Calculated properties

r²SCAN+rVV10 on rescaled rev-vdW-DF2 geometries run on Cl adsorbed on Pd(100), 1.6 Cl atoms/nm², most stable site (remark: the same calculation in rev-vdW-DF2 missed its lab check on pure metals) finished: adsorption energy (Cl taken from gaseous HCl minus ½ H2, negative if exothermic) = -1.44 eV
PBEsol run on polar Pca2₁ ZrO2 containing Ca on 3.12% of cation sites together with compensating O-site vacancies on 1.56% of O sites, (111) film at -2% biaxial strain, one quasi-random Zr31CaO63 cell, uniform polarization reversal through the tetragonal structure (remark: the same calculation in r2SCAN+rVV10 missed its lab check; real films switch at far lower fields) finished: intrinsic coercive field from the maximum slope of the switching path, forward = 7.3 MV/cm, backward-switching intrinsic Ec, from the steepest gradient of the energy–polarization path = 6.1 MV/cm
RPBE run on orthorhombic palladium monosilicide (PdSi) (Pnma), hop of a host Pd atom into an adjacent Pd vacancy, 2.88 Å jump with fractional vector -0.5, 0, 0.12 (remark: not checked against measurements) finished: migration energy Em = 2.02 eV
r²SCAN+rVV10 run on NiAl(110) with 6.5 Cl per square nanometre adsorbed on its terrace, etch step *NiCl + *Cl → NiCl2(g) (the Ni is an adatom, and takes Cl from the terrace), 0.92 nm² cell (remark: not checked against measurements; the open-shell product is less sure) finished: reaction energy to the separated products = 2.73 eV
rev-vdW-DF2 run on BMe3 adsorbed on Ru(0001), with a quarter layer of O in hcp hollows (2×2), coverage 0.99 per nm², intact finished: shortest B-O bond length between adsorbate and surface = 1.64 Å
PBEsol run on interstitial F in a stack of amorphous SiO2 between W(110) electrodes with 1.8 more O per nm², 1.6 Å from the electrode's outer plane at interface 1, 8.8×10¹³ per cm² (remark: one site in one model; only its sign was checked against measurements) finished: change in n-type Schottky barrier height, ΔSBH_n (positive with rising EWF) = 0.05 eV
harmonic transition-state theory on r²SCAN+rVV10//rev-vdW-DF2 run on H-elimination step cyclo[CCCHCHCHCH]* → cyclo[CCCCHCHCH]* + H* on an Ir(211) slab (remark: the same calculation in rev-vdW-DF2 missed its lab check on barriers) finished: lg(k_fwd/s⁻¹) at 200 °C = 2.7, lg(k_fwd/s⁻¹) at 300 °C = 4.6, lg(k_fwd/s⁻¹) at 400 °C = 5.9, log10 of the site-normalized backward rate constant in s⁻¹ at unit coverages, 300 °C = 1.6
transition-state theory on optB88-vdW//r²SCAN+rVV10 (no better than guessing on published processes) run on amorphous Si3N4 with 4.3 NH2 and 4.3 NH per nm² versus amorphous SiO2 with 4.1 OH per nm², initial uptake of (cyclopentadienyl)trimethoxohafnium with no inhibitor, precursor at 10 Pa (remark: r2SCAN+rVV10 missed its lab check on sticking probabilities; first steps on ideal surfaces, not a film's selectivity; one patch of a glass that a learned potential made; the slab has a lower form; this approach missed its lab check on selectivity) finished: log10 of the ratio of the uptake rate on Si3N4 to that on SiO2 at 150 °C = -3.2, log10 of the ratio of the uptake rate on Si3N4 to that on SiO2 at 250 °C = -3.8, log10 of the ratio of the uptake rate on Si3N4 to that on SiO2 at 350 °C = -4.4
transition-state theory on r²SCAN+rVV10 run on amorphous HfO2 with 6.7 OH per nm², reaction CH3S* + H* → MeSH at a full inhibitor layer of methanethiol (bound by MeSH + OH* → CH3S* + H2O; 3.3 per nm²), 1.19 nm² cell (remark: this method missed its lab check on layers' densities and losses; one patch of a glass that a learned potential made; with estimated vibrations) finished: Arrhenius-form activation energy for release of the gaseous product from the surface at 250 °C = 1.32 eV, log10(ν_des / s⁻¹) of the gaseous product at 250 °C = 17.0, log10 of the first-order rate constant for desorption of the gaseous product in s⁻¹ at 250 °C = 4.3
scalar-relativistic r²SCAN run on Ar–Sn pair (neutral atoms, isolated), lowest electronic state found, spin-unrestricted finished: net number of unpaired electrons at 2 Å = 2, net number of unpaired electrons at 2.2 Å = 2, net number of unpaired electrons at 2.4 Å = 2, net number of unpaired electrons at 2.6 Å = 2, net number of unpaired electrons at 2.8 Å = 2, net number of unpaired electrons at 3 Å = 2
r²SCAN + spin-orbit coupling + Boltzmann transport with a constant relaxation time run on orthorhombic NbRhSi (Pnma), r2SCAN structure, axes b < a < c (remark: the same calculation in r2SCAN missed its lab check on Hall coefficients for a constant mean free path; the mean Hall coefficient's sign depends on the scattering that is assumed) finished: initial slope dρ_H/dB of the ordinary Hall resistivity for B ∥ a at 295 K (negative if electron-like) = -4.07 ×10⁻¹⁰ m³/C, initial slope dρ_H/dB of the ordinary Hall resistivity for B ∥ b at 295 K (negative if electron-like) = -0.021 ×10⁻¹⁰ m³/C, ordinary Hall resistivity per unit field ρH/B at 295 K for weak B along c (negative for electron-like conduction) = -21.7 ×10⁻¹⁰ m³/C, direction-averaged initial slope dρ_H/dB of the ordinary Hall resistivity at 295 K (negative if electron-like) = -8.59 ×10⁻¹⁰ m³/C
RPBE//rev-vdW-DF2 run on CHNH adsorbed on Si-terminated Mo5Si3(110) (remark: the same calculation in rev-vdW-DF2 missed its lab check) finished: formation energy (gas-phase references: CH4, NH3, H2) = 1.72 eV
r²SCAN+rVV10 run on alpha-arsenic triselenide, sodium interstitial (remark: this charge state isn't settled) finished: d_min(Na–As), q = -1 = 2.75 Å
dielectric-dependent range-separated hybrid r²SCAN run on extra Cl atom at an interstitial site inside free-standing monolayer BiOCl (remark: the same atoms are lower as another defect; such values missed their lab check) finished: trap level Et − Ev (+/0) = 3.07 eV, donor ionization energy (+/0) = 1.86 eV, (+1/0) transition level referenced to vacuum = -5.74 eV, acceptor ionization energy (0/-) = 4.42 eV, trap depth Ec − Et (0/-) = 0.52 eV, (0/-1) transition level referenced to vacuum = -4.39 eV
LAK ΔSCF on r²SCAN geometries run on amorphous phase of In-Ga-Zn-O with 2:1:2 cation stoichiometry, Ga atom (neighbours O at 1.80, 1.81, 1.86 and 1.86 Å; nearest metal Ga at 3.12 Å), defect-free, quenched sample 1 (remark: not checked against measurements; a learned potential made the glass) finished: core-electron binding energy shift ΔCEBE of Ga 2p from the Ga mean in the defect-free film = -0.29 eV
CCSD(T)//PBE0-D3(BJ) run on gas-phase reaction Ti(NH2)3(NMe2) → Ti(NH2)3 + NMe2 (remark: not checked against measurements) finished: ΔH_diss(298 K) of the bond = 329.9 kJ mol⁻¹
RPBE + transition-state theory with r²SCAN vibrations run on monoclinic Al8Mo3 (C2/m), 0.2 at.% excess Al, cell with β = 101° (remark: the same calculation in r2SCAN missed its lab check on diffusion in compounds; a lower path may exist) finished: activation energy for net-transport (non-tracer) diffusion of whole formula units along the c axis at 300 °C = 4.29 eV, log10 of the mass-transport (not tracer) diffusion coefficient of whole formula units in cm²/s at 100 °C along the c axis = -58.0, log10 of the mass-transport (not tracer) diffusion coefficient of whole formula units in cm²/s at 300 °C along the c axis = -37.8, log10 of the mass-transport (not tracer) diffusion coefficient of whole formula units in cm²/s at 400 °C along the c axis = -32.2
r²SCAN run on about 10 Å of melt-quenched W2C sandwiched between fcc Cu(111) contacts, the lowest in energy of 3 small samples, listed from the bottom up, close-packed rows parallel, the two leads twinned (remark: a learned potential made the glass) finished: areal Bader charge density of the bottom Cu = -0.1 e/nm², net Bader charge per unit area of the W2C = 0.0 e/nm², areal Bader charge density of the top Cu = 0.1 e/nm²
r²SCAN+rVV10//rev-vdW-DF2 run on reaction Mo(C6H6)2* → Mo(cyclo[CCHCHCHCHCH])(C6H6)* + H* on Mo(110) precovered with 9.1 NH per nm², 1.75 nm² cell (remark: the same calculation in rev-vdW-DF2 missed its lab check on clean surfaces' barriers; the barrier may be too high, as the path starts above the reactants' lowest state; the layer rearranges into a higher form than its reference, and a lower one may exist; any barrier to entering the layer is left out) finished: ETS relative to the gas-phase reactant = -0.68 eV
r²SCAN+rVV10 run on amorphous SiO2 with 4.1 OH per nm², etch step (*O)SiF3 + HCOOH(g) → *OH + SiF3(OCHO)(g) (HCOOH breaking the last Si-O back bond; once the site has reacted with 2 HF), at the Si that starts bonded to F at 1.56, F at 1.57, F at 1.57 and O at 1.60 Å, whose 1.60 Å bond breaks, 1.45 nm² cell (remark: this method missed its lab check on barriers; a better way to the gas may need less; a higher saddle may lie on the way; one patch of a glass that a learned potential made; one site of one small amorphous model; the saddle covers only a later part of the step; the surface is metastable, as it has a lower form) finished: overall energy barrier (largest increase from any state to a subsequent one, including desorption) = 1.30 eV
scalar-relativistic Hartree-Fock run on Mn–Au pair (neutral atoms, isolated), lowest electronic state found, relative to the separate atoms (remark: not checked against measurements) finished: interaction potential at an internuclear distance of 0.7 Å = 748.8 eV, interaction potential at an internuclear distance of 0.8 Å = 432.5 eV, interaction potential at an internuclear distance of 0.9 Å = 261.3 eV, interaction potential at an internuclear distance of 1 Å = 163.8 eV, interaction potential at an internuclear distance of 1.1 Å = 106.2 eV, interaction potential at an internuclear distance of 1.2 Å = 71.33 eV
ωB97M-V//ωB97X-D3(BJ) run on the gas-phase ion-pair formation e⁻ + InMe2(NH2) → InMe2⁺ + NH2⁻ + e⁻ (remark: not checked against measurements) finished: thermochemical threshold at 0 K = 8.44 eV
PBEsol run on 5-atom molybdenum nucleus on clean TiN(111) (Ti-terminated), lowest form found, unreacted with the surface (remark: the same calculation in r2SCAN+rVV10 missed its lab check; includes a change of the slab's own moment; the program warned about an electronic state; the slab's magnetism may be an artefact) finished: −E_form per atom of the adsorbed cluster, relative to isolated adatoms (positive = stable) = 1.05 eV, binding energy of one atom to the rest of the adsorbed cluster, relative to an isolated adatom (positive if bound) = 1.20 eV
PBE0-D3(BJ)//ωB97X-D3(BJ) run on gas-phase bond fission of IrOBr4 yielding IrBr4 + O (remark: not checked against measurements; a ground state's spin is unsure) finished: energy required to break the bond at T = 0 K = 3.02 eV
r²SCAN+rVV10//rev-vdW-DF2 run on SiBr3Cl adsorbed on the silicon-terminated (021) face of the C49 polymorph of TiSi2 (a axis shortest, b axis longest) (remark: the same calculation in rev-vdW-DF2 missed its lab check on binding energies) finished: Gibbs free energy change on adsorption (harmonic) at 200 °C and 10 Pa = 0.87 eV, Gibbs free energy change on adsorption (harmonic) at 300 °C and 10 Pa = 1.12 eV, Gibbs free energy change on adsorption (harmonic) at 400 °C and 10 Pa = 1.38 eV
r²SCAN-D4//ωB97X-D3(BJ) run on gaseous InMe2Cl, name: chlorodimethylindium (remark: not checked against measurements) finished: first vertical ionization energy = 9.26 eV, adiabatic ionization energy (AIE) = 8.69 eV, adiabatic EA = 0.92 eV, E(neutral) − E(anion) at the anion's equilibrium geometry = 1.76 eV
PW6B95-D3(BJ)//ωB97X-D3(BJ) run on protolytic elimination of CH4 from Zn(CH3)2 + CH3OH to form Zn(CH3O)(CH3) in the gas phase (remark: the same calculation in ωB97M-V missed its lab check on activation energies) finished: 298 K activation enthalpy for the singlet channel measured from the separated-reactant asymptote = 67.2 kJ mol⁻¹
PBE0-D3(BJ) run on gaseous ZrH2 (remark: a ground state's spin is unsure) finished: d_Zr-H (central atom-ligand bond) = 1.859 Å, partial charge on the central Zr from IAO population analysis = 0.67 e, Bader charge of the central Zr atom = 1.15 e
r²SCAN run on In-Ga-O in the amorphous phase (In:Ga at. ratio 1:5), Ga atom (neighbours O at 1.80, 1.93, 2.11 and 2.23 Å; H at 1.56 Å; nearest metal Ga at 2.89 Å; 1.56 Å from the defect) at interstitial H (charge -1; as H on metal; nearest metals Ga at 1.6 Å, Ga at 2.0 Å, Ga at 2.4 Å, In at 3.1 Å and Ga at 3.2 Å) (remark: not checked against measurements; a learned potential made the glass; usually not the lowest form at this charge; without the cell's charged background, about 0.2 eV higher per unit of positive charge; with the core hole its sign may differ) finished: Ga 1s XPS binding energy shift (initial-state approximation) referenced to the mean of all Ga sites in the defect-free film = -0.06 eV, Ga 1s BE shift (initial state only, same atom, defective minus pristine) = -0.03 eV
r²SCAN run on amorphous InGaZnO4 generated with a cooling rate of 270 K/ps, Zn atom (bonded to 4 O; 2.82 Å from the defect) at an O vacancy (charge +2; the missing O was bonded to 1 In, 1 Ga and 1 Zn; nearest metals In at 2.6 Å, Zn at 2.7 Å, Zn at 2.8 Å, Ga at 2.9 Å and In at 3.1 Å) (remark: such values missed their lab check; a learned potential made the glass; includes a lasting rearrangement of the glass) finished: ⁶⁷Zn NMR quadrupolar coupling parameter C_Q = 27.9 MHz, EFG tensor asymmetry = 0.17
PBEsol run on P21/c ZrO2 with 6.25% of the cations replaced by Lu and 6.25% by Ta, stress-free, one quasi-random Zr28Lu2Ta2O64 cell (remark: not checked against measurements) finished: tr(ε∞)/3 = 5.31
LAK on r²SCAN geometries run on In-Ga-O in the amorphous phase (In:Ga at. ratio 1:1), O atom (bonded to 1 In and 2 Ga; to 2 In and 2 Ga without the defect; 3.32 Å from the defect) at interstitial H (charge -1; as H on metal; nearest metals Ga at 1.7 Å, In at 2.0 Å, Ga at 3.3 Å, In at 3.3 Å and In at 3.4 Å) (remark: such values missed their lab check; a learned potential made the glass; usually not the lowest form at this charge) finished: ¹⁷O C_Q = -2.84 MHz